Compound, Symmetry, Case, Theory, Remark, Result
amorphous phase of In-Ga-Zn-O with 2:1:3 cation stoichiometry, -, "O atom (bonded to 1 In and 2 Ga; 3.65 Å from the defect) at an O vacancy holding two H (charge +2; as one H on metal and a hydroxyl; the missing O was bonded to 1 In and 2 Zn; nearest metals Zn at 1.9 Å, In at 2.2 Å, Zn at 2.4 Å, In at 3.1 Å and Zn at 3.6 Å)", HSE06 on r²SCAN geometries, such values missed their lab check; a learned potential made the glass, C_Q (e²qQ/h) of ¹⁷O 5.33 MHz
"Ti(OiPr)4 adsorbed on bare Ge(100), with buckled dimers (p(2×2))", -, "coverage 0.39 per nm², intact", r²SCAN+rVV10, this method missed its lab check, "adsorption energy, negative when adsorption is favourable -1.84 eV"
6-atom Bi cluster on the bare α-Al₂O₃(0001) surface, -, unreacted with the surface, PBEsol, the same calculation in r2SCAN+rVV10 missed its lab check; the flat form isn't level, energy of the heaped or upright form less the flat-lying form -0.76 eV
the gas-phase ion-pair formation e⁻ + YBr2 → YBr⁺ + Br⁻ + e⁻, -, -, CCSD(T)//ωB97X-D3(BJ), not checked against measurements, thermodynamic threshold energy at 0 K 7.54 eV
zinc-blende InP, -, "Bi_In, neutral", r²SCAN + T-matrix and Boltzmann transport, this method missed its lab check, "lattice thermal conductivity at room temperature for a defect concentration of 1 × 10¹⁷ cm⁻³ 62.9 W/m·K; κ_lat(300 K) at a defect concentration of 1×10¹⁸ cm⁻³ 55.1 W/m·K; κ_lat(300 K) at a defect concentration of 1×10¹⁹ cm⁻³ 37.1 W/m·K; κ_ph (T = 300 K, N_def = 1 × 10²⁰ cm⁻³) 19.5 W/m·K; phononic thermal conductivity at room temperature with 1 × 10²¹ defects per cubic centimetre 7.23 W/m·K"
an isolated pair of neutral Br and Sn atoms, -, "lowest electronic state found, classical scattering by the repulsive part of the potential, Br striking Sn at rest, by laboratory energy", scalar-relativistic r²SCAN, not checked against measurements, nuclear stopping cross-section S_n(E) at E = 167 eV 400 eV Å²; nuclear stopping cross-section S_n(E) at E = 502 eV 754 eV Å²; nuclear stopping cross-section S_n(E) at E = 1673 eV 1410 eV Å²; nuclear stopping cross-section S_n(E) at E = 5019 eV 2200 eV Å²
a-HfO₂ with 6.7 surface OH sites per nm², -, "band of the antisymmetric Hf-O stretch of OH bonded to two Hf (one mode per cell), 1.2 nm² cell", PBEsol, "not checked against measurements; one small patch, and a learned potential made the glass; less sure, as it couples to atoms that were held", IR intensity per cell with the field normal to the surface 4.7 km/mol
"V–Pt pair (neutral atoms, isolated)", -, "lowest electronic state found, spin-unrestricted", scalar-relativistic r²SCAN, -, net unpaired electron count at an internuclear distance of 0.3 Å 3; net unpaired electron count at an internuclear distance of 0.35 Å 3; net unpaired electron count at an internuclear distance of 0.4 Å 1; net unpaired electron count at an internuclear distance of 0.45 Å 1; net unpaired electron count at an internuclear distance of 0.5 Å 3; net unpaired electron count at an internuclear distance of 0.6 Å 5
gas-phase reaction Fe(dmap)2 → Fe(dmap) + dmap, -, dmap: 1-dimethylamino-2-propoxo, a collision-limit estimate on ωB97M(2)//PBE0-D3(BJ), not checked against measurements; the functionals disagree widely; a ground state's spin is unsure, log10 of an upper bound on the high-pressure rate constant in s⁻¹ at 200 °C -30.4; log10 of an upper bound on the high-pressure rate constant in s⁻¹ at 300 °C -21.4; log10 of an upper bound on the high-pressure rate constant in s⁻¹ at 400 °C -15.0
gaseous HfClBr⁻, -, "doublet, anion of: bromochlorohafnium", ωB97X-D3(BJ), -, E_ZPE 0.038 eV
CuAl2, I4/mcm, F trapped at a vacancy of Al, r2SCAN, not checked against measurements, log10 of the vacancy concentration per host atom required to trap 50% of the F at 100 °C -10.3; log10 of the vacancy concentration per host atom required to trap 50% of the F at 400 °C -6.1; log10 of the vacancy concentration per host atom required to trap 50% of the F at 800 °C -4.1
"the aqueous cleavage of the Si-O bond of Si(CH3)-O at a corner of the cage Si4O6, whose other corners bear H (a cluster model of a low-k organosilicate) by water", -, "3 further explicit waters, in pure water, direct path with no adduct", PBE0-D3(BJ)/SMD//B3LYP-D4, this method missed its lab check, Gibbs free energy of the reactant complex relative to the separated reactants at 25 °C 23.1 kJ/mol; free energy of activation (ΔG‡) measured from the separate reactants for replacing one Si-O bond by a new Si-O bond with 4 hydrogen transfers at 25 °C 79.8 kJ/mol; Gibbs free energy of the product complex relative to the separated reactants at 25 °C -50.8 kJ/mol
the gas-phase dissociative ionization e⁻ + nacnac → CH3NCCHC(CH3)NCH3 + CH3⁺ + 2 e⁻, -, "parent molecule: the neutral radical of the N,N'-dimethyl-2,4-pentanediiminato ligand", B2GP-PLYP-D3(BJ)//ωB97X-D3(BJ), not checked against measurements; spin-contaminated, thermodynamic threshold energy at 0 K 11.23 eV
an adatom of O on free-standing monolayer arsenene (buckled honeycomb), -, -, HSE06, depends on the cell's size; not checked against measurements, binding energy of the free neutral atom to the sheet (positive if bound) 3.76 eV
amorphous In-Ga-Zn oxide (In:Ga:Zn = 3:1:2), -, "Ga atom (bonded to 4 O; 2.53 Å from the defect) at an O vacancy holding one H (charge -1; as H on metal; the missing O was bonded to 3 In; nearest metals In at 1.5 Å, In at 2.2 Å, Ga at 2.5 Å, In at 2.7 Å and In at 3.5 Å)", r2SCAN, "not checked against measurements; a learned potential made the glass; it may ionize in a larger cell; metals trap two of the electrons, and in HSE06 such forms are almost never as stable as charge +1; includes a lasting rearrangement of the glass; without the cell's charged background, about 0.2 eV higher per unit of positive charge; with the core hole its sign may differ", "Ga 1s binding energy shift without final-state effects, relative to the Ga average in the defect-free film 0.44 eV; defect-induced initial-state shift in the Ga 1s binding energy of the same atom 0.49 eV"
diamond cubic Si, Fd-3m, "Sn on Si's site next to a vacancy of Si, charge 0, spin 1, about D3d symmetry, nucleus: Si with 4 Si at 2.36 to 2.39 Å, 3.92 Å from the atom with the most spin, mean of 6 alike", HSE06, the ground state is unsure, site spin magnetisation (Voronoi-cell integration) 0.013 electrons; local s-channel spin population (PAW-sphere projection) 0.001 electrons; integrated p spin density inside the atomic PAW sphere 0.005 electrons